{"compound": "Cu2ScLa", "space_group": "P4/mmm", "system": "cell parameters taken from LaScZn2", "method": "WC", "density of states within about 0.2 eV of the Fermi level [states/eV per atom]": 1.007, "mean Fermi velocity [10⁵ m/s]": 3.422, "Drude plasma energy (mean over directions) [eV]": 4.396, "Drude plasma energy (in the basal plane) [eV]": 4.731, "Drude plasma energy (along c) [eV]": 3.634, "resistivity times mean free path, ρλ (mean over directions) [10⁻¹⁶ Ω m²]": 11.19}
{"compound": "W2VTi", "space_group": "F-43m", "method": "rSCAN", "density of states within about 0.2 eV of the Fermi level [states/eV per atom]": 1.279, "mean Fermi velocity [10⁵ m/s]": 4.506}